DFT results

O2 on Os(0001) at -1.25% strain, with oxygen at 3/4 ML by r2SCAN (VASP) → Ea for O2 dissociation 0.91 eV, dissociative ΔE_ads of O2 -2.21 eV, work function before O2 adsorption 6.08 eV
oxygen on the (0001) face of ruthenium after a 30-langmuir dose of O2 at 200 K by kinetic Monte Carlo on r2SCAN (our DFT code) → oxygen coverage 0.57 ML
Σ3 (110) twist grain boundary in Cu with a vacancy at the tight site by PET-MAD (a learned potential) → segregation energy per defect -1.14 eV, GB energy 0.796 J/m2, GB excess volume 0.157 Å
O2 on Pt(111) at +2% strain, with oxygen at 3/4 ML by PET-MAD (a learned potential) → Ea for O2 dissociation 0.00 eV, dissociative ΔE_ads of O2 -1.20 eV
O_ads on Ru(0001) covered with one monolayer of Rh (strain = +3%) by the mean of r2SCAN and BEEF-vdW → Ead of O at 1/4 ML coverage -1.90 eV, E_ads(O) from 1/4 to 1/2 ML -1.39 eV, ΔE_ads(O, 1/2 → 1 ML) -0.924 eV, change in surface work function upon adsorption of 1/4 ML 0.47 eV, frequency of the oxygen vibration normal to the surface at 1/4 ML coverage 420 cm^-1, layer inversion energy for the two outermost layers under adsorbed oxygen -0.029 eV/atom
Si diffusion jump along the Si³⁺-O-Si⁴⁺ linkage at the +3.2% strained Si(110)/SiO2 interface (model C, across 13, ∠Si-O-Si = 136°) by HSE06 (VASP, on relaxed structures, force limit: 0.02) → formation energy E_f relative to the atom in bulk crystalline Si 2.49 eV, net energy change on hopping 0.0698 eV
Sb for Si in plane 2 (site 4, with 1 Ti and 4 Si as neighbours) at a contact of amorphous Ti0.50Si0.50 on Si, sample 15 by HSE06 with spin–orbit coupling → segregation energy with respect to a bulk site -0.697 eV, electron Schottky barrier shift ΔφBn -0.290 eV
Ru (20-21) grain boundary with F at interstitial site 1 by PET-MAD (a learned potential) → segregation energy per defect -1.09 eV, GB energy 0.0941 J/m2, GB excess volume 0.408 Å
a Σ13(320) grain boundary in Ir with Cl for its roomy atom by r2SCAN (our DFT code, relaxing) → segregation energy per defect -3.28 eV, GB excess volume 1.21 Å
B hopping along Si⁰-Si³⁺-O at a Si(110)/SiO2 interface, model E (entry 2: Si-Si 2.30 Å, Si-O-Si 121°) with charge +1 by HSE06 (CP2K, on a learned potential's structure) → net energy change on hopping 0.326 eV, activation barrier Ea for the diffusion jump 1.70 eV
In dopant occupying Si site 3 in plane 2 of an amorphous Ti0.62Si0.38 contact to Si (1 Ti and 4 Si nearest neighbors, sample 2) by a tunnelling model on HSE06 with spin–orbit coupling → log10 of the specific contact resistivity in Ω·cm² -8.84
Sn for Si in the film (site 3, with 5 Ti and 2 Si as neighbours) at a contact of amorphous Ti0.50Si0.50 on Si, sample 23 by DFT-r2SCAN → dopant-induced volume change 4.16 Å^3, residual energy after dopant removal 0.00025 eV, unsigned residual change in volume following dopant removal 0.12 Å^3
Σ19(116) grain boundary in Mo with S at interstitial site 1, O at interstitial site 2 and substitutional O at the tight site by LDA (SIESTA, on a learned potential's structure, single-ζ) → specific grain boundary resistance 1.282 fΩ m²
C substituting for Si on the film side of the interface between Si and amorphous Ti0.50Si0.50 (sample 7, site 11, coordinated by 7 Ti and 2 Si) by HSE06 with spin–orbit coupling → segregation energy with respect to a bulk site -0.371 eV, electron Schottky barrier shift ΔφBn 0.0432 eV
O/Hf(0001) by HSE06 (our DFT code) → Ead of O at 1/4 ML coverage -6.38 eV, E_ads(O) from 1/4 to 1/2 ML -6.19 eV, ΔE_ads(O, 1/2 → 1 ML) -5.43 eV, change in surface work function upon adsorption of 1/4 ML -0.29 eV
a Σ5(210) grain boundary in Cu with O for its roomy atom and O for its tight atom by r2SCAN (our DFT code, on a learned potential's structure) → specific grain boundary resistance 3.627 fΩ m²
substitutional Se on Si site 2 (4 Si neighbors) in the film of the amorphous Ti0.50Si0.50/Si contact (sample 18) by r2SCAN (VASP, relaxed) → segregation energy with respect to a bulk site -1.03 eV, electron Schottky barrier shift ΔφBn -0.742 eV, dopant-induced volume change 3.96 Å^3
a (10-12) grain boundary in Ru with S for its tight atom by PET-MAD (a learned potential) → segregation energy per defect -1.14 eV, GB energy -0.326 J/m2, GB excess volume 0.647 Å
In_Si at the a-Ti0.33(Si,Ge)0.67/Si0.5Ge0.5 contact (sample 4, plane 2, site 1, neighbours: 1 Ge, 3 Si) by HSE06 with spin–orbit coupling → segregation energy with respect to a bulk site -1.26 eV, electron Schottky barrier shift ΔφBn 0.230 eV
a Σ9(114) grain boundary in Mo with O in hole 1 and C in hole 3 by DFT-r2SCAN → segregation energy per defect -1.96 eV, GB energy -0.869 J/m2, GB excess volume 0.730 Å, specific grain boundary resistance 1.163 fΩ m²
Sb for Ge in the film (site 20, with 7 Ti, 1 Ge and 1 Si as neighbours) at a contact of amorphous Ti0.50(Si,Ge)0.50 on Si0.5Ge0.5, wide sample 6 by r2SCAN (VASP, relaxed, spin orbit: False) → segregation energy with respect to a bulk site -0.555 eV, electron Schottky barrier shift ΔφBn -0.00587 eV, dopant-induced volume change 5.63 Å^3
a (11-22) grain boundary in Ru with C in hole 2 and C in hole 3 by r2SCAN (CP2K, on a learned potential's structure) → specific grain boundary resistance 0.597 fΩ m²
B hopping along Ge(for Si⁰)-Si³⁺-O at a Si(110)/SiO2 interface, model E (entry 1: Si-Si 2.34 Å, Si-O-Si 115°) at -3.0% strain with charge +1 by HSE06 (CP2K, on a learned potential's structure) → net energy change on hopping -0.424 eV, activation barrier Ea for the diffusion jump 1.11 eV
Σ = 5 (310) molybdenum grain boundary with sulfur segregated to the tight substitutional site by PET-MAD (a learned potential) → segregation energy per defect -2.56 eV, GB excess volume 0.746 Å
P hopping along O-Ge(for Si⁴⁺)-O at a Si(001)/SiO2 interface, model A (around 28: Si-O-Si 148° and 148°) by PET-MAD (a learned potential) → net energy change on hopping 0.0287 eV, activation barrier Ea for the diffusion jump 1.22 eV
a Σ5(210) grain boundary in Ir with P for its tight atom by LDA (SIESTA, unrelaxed, basis: double-ζ polarised) → specific grain boundary resistance 0.8813 fΩ m²
O hopping along Si⁴⁺-NH(for O)-Si⁴⁺ in amorphous SiO2, model G (across 21: Si-O-Si 130°) by DFT-HSE06 → formation energy E_f relative to the atom in bulk crystalline Si 2.58 eV, activation barrier Ea for the diffusion jump 1.36 eV
a Σ13(134) grain boundary in Mo with its roomy atom taken out by r2SCAN (our DFT code, relaxing) → segregation energy per defect -2.55 eV, GB energy 2.30 J/m2, GB excess volume 0.251 Å, specific grain boundary resistance 0.972 fΩ m²
O2 on Sc(0001) precovered with 1/2 ML O by PET-MAD (a learned potential) → Ea for O2 dissociation 0.00 eV, dissociative ΔE_ads of O2 -14.3 eV
Σ = 5 (310) boundary in copper containing sulfur in interstitial void 1 by LDA (SIESTA, on a learned potential's structure, single-ζ) → specific grain boundary resistance 0.8987 fΩ m²
S-on-Si defect in atomic layer 4 (site 8, next to 4 Si atoms) of the Si/amorphous Ti0.50Si0.50 junction, wide sample 7 by PET-MAD (a learned potential, unrelaxed) → segregation energy with respect to a bulk site -0.135 eV
a Σ3(112) grain boundary in Cu with S in hole 1 and O in hole 2 and O for its tight atom by r2SCAN (our DFT code, relaxing) → segregation energy per defect -0.756 eV, GB energy -1.65 J/m2, GB excess volume 2.06 Å